Simulation summary

orthorhombic ZrWMo (Imma, orthorhombic), (001) in-plane biaxial strain of +1% / vdW-DF-C09 / volume per atom: 18.2 Å^3/atom